With r²SCAN, we obtain for Zr8C4O3 (#12) an energy of formation of -1.72 eV per atom. With r²SCAN, we obtain for AgCdAlTe3 (#122) an energy of formation of -0.48 eV per atom.